DFT results

According to LC-ωPBE-D3(BJ)/SMD//B3LYP-D4, the aqueous cleavage of the Ge-O bond of GeH2(GeH3)-OH (a cluster model of germanium) by F⁻ (3 further explicit waters, etchant at 1 mol/L, associative path) (remark: this method missed its lab check; the change with temperature is unreliable; rough, as its top isn't a saddle) has a base-10 logarithm of the per-bond Eyring rate in s⁻¹ at 80 °C and an etchant concentration of 1 mol L⁻¹ of -1.8. According to optB88-vdW//rev-vdW-DF2, the step AlI* → Al* + I* on the Al/Co-terminated CoAl(110) surface with an O precoverage of 6.6 nm⁻² (0.91 nm² cell) (remark: the same calculation in rev-vdW-DF2 missed its lab check on clean surfaces' barriers; the clean surface's value is doubtful) has a transition-state energy relative to that on the clean surface, both referenced to the gas phase of -0.29 eV. According to ωB97M-V/SMD//B3LYP-D4, the hydrolytic cleavage of the Si-C bond in aqueous SiF3-CH3 (a cluster representing a low-k OSG dielectric) (1 further explicit water, in pure water, associative path) (remark: this method missed its lab check; a structure keeps a stray imaginary mode) has a free energy of the Si–O bond-forming transition state TS1 relative to the isolated reactants at 25 °C of 33.3 kJ mol⁻¹. At the r2SCAN level, an In atom (bonded to 5 O; to 6 O without the defect; 2.46 Å from the defect) at an O vacancy holding one H (charge -1; as H on metal; the missing O was bonded to 4 In; nearest metals In at 2.0 Å, In at 2.2 Å, In at 2.3 Å, In at 2.6 Å and Zn at 3.5 Å) in amorphous In-Zn oxide (In:Zn = 2:1) (remark: such values missed their lab check, which had only other elements; a learned potential made the glass; it may ionize in a larger cell; metals trap two of the electrons, and in HSE06 such forms are almost never as stable as charge +1) shows a ¹¹⁵In quadrupolar coupling constant C_Q of -115 MHz and an electric-field-gradient (EFG) asymmetry η of 0.69. At the RPBE ΔSCF on r²SCAN+rVV10 geometries level, a C atom (bonded to 2 H and 2 C; one of 2 alike) of intact adsorbed BuOH on pristine TiN(100) (coverage 0.86 per nm²) (remark: not checked against measurements; the hole is probably overscreened in this small cell) shows a core-level C 1s binding-energy shift (relative to C bonded to 2 H and 2 C in gaseous BuOH, a mean over 2 such atoms, after adding the adsorbate-free surface's work function) of -1.38 eV. According to transition-state theory on r²SCAN+rVV10, the reaction As-As + H2 → As-H + H-As of one molecule with one As-As bond in amorphous As2Se3 (at one 2.54 Å bond picked for a low product, with the attacked As bonded to 2 Se and 1 As, and the leaving As to 2 Se and 1 As at angles of 84° and 114° to the bond) (remark: not checked against measurements; a learned potential made the glass; rough, as the saddle's unstable mode wasn't resolved; a higher saddle may lie on the way; no tunnelling or back reaction) has a log10 of the frequency factor in s⁻¹ at 900 °C, zero-point term included of 11.4. According to transition-state theory on r²SCAN+rVV10, the reaction B-O + H2 → B-H + H-O of one molecule with one B-O bond in BSG dielectric containing four boron atoms per 15 silicon atoms (represented by Si30B8O72) (at one 1.37 Å bond picked as typical, with the attacked B bonded to 3 O, and the leaving O to 1 B and 1 Si at an angle of 118° to the bond) (remark: not checked against measurements; the glass is a bond-switching model; may be several orders of magnitude too high; the attacked bond doesn't fully break; no tunnelling or back reaction) has a decadic logarithm of the rate coefficient in s⁻¹ for a molecule in the site neighbouring the bond at 25 °C of -13.8 and a lg r at 25 °C (reaction frequency r per bond in s⁻¹, gas uptake equilibrated at 1 bar) of -30.1. According to optB86b-vdW on r²SCAN geometries, potassium replacing titanium in cubic RuTi (Pm3̄m) (rich limits set by the pure elements or spontaneous vacancies, ignoring other compounds) (remark: not checked against measurements; may not be converged with the cell's size) has a solution energy of K under Ru-rich conditions, relative to bulk K of 4.76 eV and a solution energy of K under Ti-rich conditions, relative to bulk K of 6.29 eV. At the r2SCAN level, an O atom (bonded to 2 In, 1 Ga and 1 Zn; 2.73 Å from the defect) at interstitial H (charge +1; as a hydroxyl; nearest metals Ga at 2.4 Å, Zn at 2.5 Å, In at 2.6 Å, In at 2.8 Å and Zn at 3.4 Å) in amorphous In-Ga-Zn oxide (In:Ga:Zn = 1:4:1) (remark: such values missed their lab check; a learned potential made the glass) shows an oxygen-17 quadrupolar coupling C_Q of 1.32 MHz and an electric-field-gradient (EFG) asymmetry η of 0.65. At the r²SCAN ΔSCF on r²SCAN+rVV10 geometries level, a C atom (in C8H24N4Ta; bonded to 3 H and N; C-N 1.47 Å; one of 6 alike) of the adsorbed product of the step Ta(NMe2)5 → Ta(NMe2)4* + NMe2* on clean (101) face of TiO2 in the anatase structure (coverage 0.86 per nm²) (remark: not checked against measurements; the product may have lower forms) shows a core-level C 1s binding-energy shift relative to C bonded to 3 H and N in gaseous Ta(NMe2)5 of 0.08 eV, an initial-state part of the C 1s shift (relative to C bonded to 3 H and N in gaseous Ta(NMe2)5) of 1.32 eV and a final-state (screening) part of the C 1s shift (relative to C bonded to 3 H and N in gaseous Ta(NMe2)5) of -1.24 eV. According to PBEsol ΔSCF on r²SCAN+rVV10 geometries, a surface O atom (bonded to Zn and Ga, and to Si of the adsorbate; 0.4 Å below the adsorbate-free surface's top heavy atom) beside reacted SiH2(NEt2)2 (turned into C8H23N2Si (with H from the slab, on Ga and O)) on amorphous InGaZnO4 with 6.9 OH per nm² (coverage 0.43 per nm²) (remark: its lab check passed, but had no case like this; one small patch, and a learned potential made the glass; the surface is metastable, as it has a lower form; other products may be lower) has an O 1s BE (vs. E_vac of the adsorbate-free surface, one-point calibration to experiment) of 535.89 eV and an O 1s core-level shift with respect to the substrate line of 1.25 eV. According to r²SCAN+rVV10 on r²SCAN geometries, Co_i in amorphous As2Se3 (charge +1, Fermi level at mid-gap, mean over cells' lowest sites) (remark: not checked against measurements; a learned potential made the glass; the guest binds to a flaw of the glass in some cells) has a dissolution energy relative to bulk Co of 0.12 eV and a solution energy relative to a free Co atom of -4.77 eV.